bare Ru(0001) surface, C atom (in C2H5Zn; bonded to 2 H, C and Zn) of the adsorbed product of the step ZnEt2 → ZnEt* + Et*, coverage = 0.99/nm2 by PBEsol ΔSCF on r2SCAN+rVV10 geometries (remark: not checked against measurements; the product may have lower forms; a charge-transfer final state, so the main line may lie higher) → core-level C 1s binding-energy shift (relative to C bonded to 2 H, C and Zn in gaseous ZnEt2, after adding the adsorbate-free surface's work function) -1.35 eV
amorphous 4:2:3 indium-gallium-zinc oxide, O atom (neighbours Ga at 1.82 Å (which has 4 O), Ga at 1.93 Å (5 O), In at 2.19 Å (5 O); 3.68 Å from the defect) at interstitial H (charge -1; as H on metal; nearest metals In at 1.8 Å, In at 2.1 Å, Zn at 2.5 Å, Ga at 2.5 Å and Zn at 3.2 Å) by r2SCAN (remark: not checked against measurements; a learned potential made the glass; usually not the lowest form at this charge; without the cell's charged background, about 0.2 eV higher per unit of positive charge; with the core hole its sign may differ) → initial-state O 1s binding-energy shift (relative to its element's mean in the defect-free film) -0.31 eV, initial-state O 1s binding-energy shift (relative to the same atom without the defect) -0.43 eV